Calculated properties

compound  space group  system  theory  remark  result
the gas-phase dissociation SiH2MeCl⁻ → SiH2Me⁻ + Cl  -  -  ωB97M-V//ωB97X-D3(BJ)  not checked against measurements; the ion is at best metastable  dissociation energy at 0 K 3.11 eV
N/Ru(10-10)  -  most favorable site, 1.4 N atoms nm⁻²  rev-vdW-DF2  -  Δr_max (host atoms) 0.09 Å; elastic energy of the host crystal 0.17 eV
4H-SiC  -  V_C defect, 4H polytype, charge +1, spin 1/2, on the quasi-cubic site of C, about Cs symmetry, nucleus: C with 4 Si at 1.86 to 1.89 Å, 3.74 Å from the atom with the most spin, mean of 2 alike  DD-PBE0 on HSE06 geometries  -  isotropic ¹³C hyperfine coupling constant 12.7 MHz; dipolar ¹³C hyperfine coupling constant T (A∥ = a_iso + 2T) 2.44 MHz; Voronoi spin population of the atom 0.024 electrons
TiO2 (structure type: anatase)  -  +2% biaxially strained (100) film, Imma structure  r2SCAN+rVV10  not checked against measurements  ⟨Ti–X⟩ bond length 1.954 Å; shortest nearest-neighbour bond length at Ti sites 1.913 Å; effective coordination number (ECoN) of Ti 5.9; maximum displacement of titanium atoms from their ideal sites 0.04 Å; maximum displacement of oxygen atoms from their ideal sites 0.03 Å
wurtzite GaN  P63mc  Gd_Ga defect, neutral defects, 1 × 10²⁰ cm⁻³, directionally averaged  PBEsol (partly with r2SCAN force constants) + T-matrix and Boltzmann transport  the same calculation in r2SCAN missed its lab check; from a small supercell, whose images affect the defect strongly  phonon thermal conductivity degradation (T = 300 K) 59 %; additional thermal resistivity at 300 K 6.3 m K/kW
a-InGaZnO4 (low density, 5.53 g/cc)  -  O atom (bonded to 1 In and 3 Zn; 3.07 Å from the defect) at an O vacancy holding two H (charge 0; as two H on metals; the missing O was bonded to 2 In and 1 Zn; nearest metals In at 2.0 Å, Zn at 2.1 Å, In at 2.1 Å, Zn at 3.6 Å and Zn at 3.6 Å)  LAK on r2SCAN geometries  such values missed their lab check; a learned potential made the glass; the sign means little, as η is near 1  C_Q (e²qQ/h) of ¹⁷O -2.85 MHz
neutral B atom interacting with a neutral Lu atom in vacuum  -  ΔE = E_pair − ΣE_atom, lowest electronic state identified  scalar-relativistic ωB97M-V  not checked against measurements  pair interaction energy at an interatomic distance of 1.6 Å 2.132 eV; pair interaction energy at an interatomic distance of 1.8 Å -0.098 eV; pair interaction energy at an interatomic distance of 2 Å -1.544 eV
gaseous WF5(SMe)  -  name: pentafluoro(methanethiolato)tungsten  ωB97X-D3(BJ)  -  ZPE 1.413 eV
Al(111) surface carrying 3.6 adsorbed chlorine atoms per nm², with no termination before adsorption  -  reaction 1/2 Cl2(g) → Cl(surface), 0.83 nm² surface cell  r2SCAN+rVV10  this method missed its lab check; a rebuilt layer, which a real surface needn't reach  average reaction energy from zero to this coverage -2.19 eV; interval-averaged reaction energy (coverage from 1.2/nm² to the current coverage) -2.18 eV
Ge_S in free-standing puckered monolayer GeS  -  -  dielectric-dependent range-separated hybrid r2SCAN  the same atoms are lower as another defect; such values missed their lab check  transition level ε(+1/0) measured from the VBM 0.69 eV; transition level ε(+1/0) measured down from the CBM 2.77 eV; defect level ε(+1/0) with respect to the vacuum level -5.45 eV; transition level ε(0/-1) measured from the VBM 2.14 eV; transition level ε(0/-1) measured down from the CBM 1.32 eV; defect level ε(0/-1) with respect to the vacuum level -4.00 eV
cubic Nb  Im-3m  free-standing (110) slab, 0.23 nm thick,, conduction along [1-1-1] at 300 K, thickness of 1 atomic plane  PBEsol on rescaled r2SCAN geometries  not checked against measurements  ballistic conductance per width G/W at -0.2 eV relative to the Fermi level 6.83 G₀/nm; ballistic conductance per width G/W at -0.1 eV relative to the Fermi level 7.11 G₀/nm; ballistic conductance per width G/W at +0.1 eV relative to the Fermi level 7.76 G₀/nm; ballistic conductance per width G/W at +0.2 eV relative to the Fermi level 7.95 G₀/nm
gaseous SeH(NCO)  -  -  PBE0-D3(BJ)  -  electric dipole moment 2.38 D; E(HOMO) -6.94 eV; calculated HOMO–LUMO gap 5.14 eV; zero-point vibrational correction 54.5 kJ/mol; absolute entropy at 298 K (standard state) 304 J/(mol K); harmonic wavenumber of the most intense infrared absorption 2348 cm-1